Simulation summary

Task: estimate the transition-state theory on r2SCAN+rVV10 (no better than guessing on published processes) result for the initial uptake of tris(dimethylamino)silane after the inhibitor (dimethylamino)trimethylsilane (100 Pa; a full layer wherever it stays) on W(110) (clean) vs. a-SiO2 (4.1 OH nm⁻²) (P_prec = 10 Pa) (remark: this method missed its lab check on sticking probabilities; first steps on ideal surfaces, not a film's selectivity; one patch of a glass that a learned potential made; the limits are for a further step that takes 1 s or no time; the slab has a lower form; this approach missed its lab check on selectivity; uptake on SiO2 is rough; uptake on W(110) may be too high).
Answer: lower limit of log10 of the uptake rate on W(110) over that on SiO2 (150 °C) -0.4, lower limit of log10 of the uptake rate on W(110) over that on SiO2 (250 °C) -2.9, upper limit of log10 of the uptake rate on W(110) over that on SiO2 (150 °C) 11.0 and upper limit of log10 of the uptake rate on W(110) over that on SiO2 (250 °C) 8.7